## tetragonal Ti2CoAl5 [P4/mmm], pressure: 4.5 GPa
DFT-LDA results
remark: doubtful: the smearing may have much effect on the result
magnetic moment: 0.00 μB/atom

## trigonal Ti3IrCo2 [P-3m1]
r2SCAN meta-GGA results
magnetic moment: 0.44 μB/atom

## cubic Fe [Fm-3m], ↑↑ spin arrangement
r2SCAN meta-GGA results
magnetic moment: 2.81 μB/atom
experiment: Fe (Im-3m): saturation moment per atom = 2.22 μB (ground state)

## tetragonal Cs2CrClBr5 [I4mm], (001) in-plane biaxial strain of -2.4%
r2SCAN+SOC results
magnetic moment: 0.24 μB/atom